DFT results

1. amorphous InGaZnO₄ cooled from the melt at 270 K/ps, Ga atom (bonded to 4 O; 3.89 Å from the defect) at an O vacancy holding one H (charge +1; as H on metal; the missing O was bonded to 1 In, 1 Ga and 1 Zn; nearest metals Ga at 1.8 Å, Zn at 1.9 Å, In at 2.2 Å, Zn at 3.2 Å and Ga at 3.2 Å): r2SCAN (remark: not checked against measurements; a learned potential made the glass; without the cell's charged background, about 0.2 eV higher per unit of positive charge; with the core hole its sign may differ) initial-state Ga 1s binding-energy shift (relative to its element's mean in the defect-free film) -0.09 eV, initial-state Ga 1s binding-energy shift (relative to the same atom without the defect) 0.07 eV
2. BuNH2 adsorbed on amorphous SiO2 with 4.1 Si-CH3 per nm², 0.69 intact molecules per nm²: HSE06-D3//r2SCAN+rVV10 (remark: not checked against measurements; one small patch, and a learned potential made the glass) adsorption energy (negative if bound) -0.68 eV